Calculated properties

an N dangling bond (backed by two Si) near the interface of Si3N4 on the polar faces of GaN, 2.4 Å into the amorphous Si3N4 from interface 2, the N face, (000-1), of GaN against Si3N4, total charge 0, reaction: N• + H2 → N-H + H; HSE06 (remark: one path at one site in one model; not checked against measurements); reaction energy from separated reactants to separated products 0.33 eV
tetragonal strontium titanium oxide (I4/mcm), iridium on the titanium site (Ir(Ti)), N↑ − N↓ equivalent to 1 μB at q = 0 and 0 μB at q = -1; HISS (remark: depends on the cell's size; may include a distortion of the host itself; such values missed their lab check); emission width at 0 K (electron capture at charge 0) 0.52 eV; emission width at 0 K (hole capture at charge -1) 0.53 eV